First-principles data

crystal	space group	system	theory	remark	activation energy of diffusion at a fixed vacancy concentration [eV]
TiTaN2	I4_1/amd	Mn diffusion by exchange with a vacancy, ordered alloy, substitutional on the N site, paired with a N vacancy	optB86b-vdW on r2SCAN geometries	the same calculation in r2SCAN missed its lab check; a lower path may be missing	1.59
NbB2	P6/mmm	Pd diffusion by exchange with a vacancy, replacing niobium, with a niobium-site vacancy as its partner	optB86b-vdW on r2SCAN geometries	the same calculation in r2SCAN missed its lab check; an upper bound	4.79
Ti2CN	I4_1/amd	Mn diffusion by exchange with a vacancy, ordered alloy, substitutional on the Ti site, paired with a Ti vacancy	optB86b-vdW on r2SCAN geometries	the same calculation in r2SCAN missed its lab check	3.68
MoP	P-6m2	Ta diffusion by exchange with a vacancy, replacing molybdenum, with a molybdenum-site vacancy as its partner	r²SCAN	this method missed its lab check; a structure wasn't relaxed in its final electronic state	4.02
RuTi	Pm-3m	Hf diffusion by exchange with a vacancy, starting from Hf_Ru + V_Ru, lowest-energy pair with Hf moved to the Ti site	PBEsol on r2SCAN geometries	the same calculation in r2SCAN missed its lab check; a structure wasn't relaxed in its final electronic state; may not be converged with the cell's size; an upper bound	3.74
Mo3Al	Pm-3n	Au diffusion by exchange with a vacancy, replacing molybdenum, with a molybdenum-site vacancy as its partner	PBEsol on r2SCAN geometries	the same calculation in r2SCAN missed its lab check; an upper bound	2.25
TiC	Fm-3m	Be migration by the vacancy mechanism, on C's site, paired with a vacancy of C	PBEsol on r2SCAN geometries	the same calculation in r2SCAN missed its lab check	2.01
TaN	P-62m	Pd diffusion by exchange with a vacancy, replacing tantalum, with a tantalum-site vacancy as its partner	r²SCAN	this method missed its lab check; may not be converged with the cell's size	3.64
Nb4N3	I4/mmm	In migration by the vacancy mechanism, on Nb's site, paired with a vacancy of Nb	RPBE on r2SCAN geometries	the same calculation in r2SCAN missed its lab check	3.07
RhAl	Pm-3m	Si diffusion by exchange with a vacancy, starting from Si_Rh + V_Rh, lowest-energy pair with Si moved to the Al site	PBEsol on r2SCAN geometries	the same calculation in r2SCAN missed its lab check; an upper bound	2.77
RhSi	Pnma	Ag migration by the vacancy mechanism, on Si's site, paired with a vacancy of Si, axes b < a < c	optB86b-vdW on r2SCAN geometries	the same calculation in r2SCAN missed its lab check	0.40
VN	P-6m2	Au diffusion by exchange with a vacancy, replacing nitrogen, with a nitrogen-site vacancy as its partner	PBEsol on r2SCAN geometries	the same calculation in r2SCAN missed its lab check; an upper bound	2.53
Ta2N	P-31m	Ge diffusion by exchange with a vacancy, replacing tantalum, with a tantalum-site vacancy as its partner	optB86b-vdW on r2SCAN geometries	the same calculation in r2SCAN missed its lab check	2.71
HfC	Fm-3m	Ni diffusion by exchange with a vacancy, replacing carbon, with a carbon-site vacancy as its partner	r²SCAN	this method missed its lab check	3.01
IrO2	P4_2/mnm	Si diffusion by exchange with a vacancy, replacing iridium, with an iridium-site vacancy as its partner	r²SCAN	this method missed its lab check	4.32
Nb2N	P-31m	Mn diffusion by exchange with a vacancy, replacing niobium, with a niobium-site vacancy as its partner	PBEsol on r2SCAN geometries	the same calculation in r2SCAN missed its lab check	2.34
NbAl3	I4/mmm	Fe diffusion by exchange with a vacancy, replacing aluminum, with an aluminum-site vacancy as its partner	optB86b-vdW on r2SCAN geometries	the same calculation in r2SCAN missed its lab check	1.09
AuAl2	Fm-3m	Sb diffusion by exchange with a vacancy, replacing aluminum, with an aluminum-site vacancy as its partner	optB86b-vdW on r2SCAN geometries	the same calculation in r2SCAN missed its lab check	0.43
TaC	Fm-3m	Ir migration by the vacancy mechanism, on C's site, paired with a vacancy of C	PBEsol on r2SCAN geometries	the same calculation in r2SCAN missed its lab check	2.81
Ni2Si	Pnma	Os migration by the vacancy mechanism, on Ni's site, paired with a vacancy of Ni, axes b < a < c	PBEsol on r2SCAN geometries	the same calculation in r2SCAN missed its lab check	1.57
Ta2AlC	P63/mmc	Y migration by the vacancy mechanism, starting from Y on Al's site and a vacancy of Al, whose lowest pair has Y moved to Ta's site	r²SCAN	this method missed its lab check; an upper bound	0.81
ZrB2	P6/mmm	La diffusion by exchange with a vacancy, replacing zirconium, with a zirconium-site vacancy as its partner	RPBE on r2SCAN geometries	the same calculation in r2SCAN missed its lab check; may not be converged with the cell's size	5.63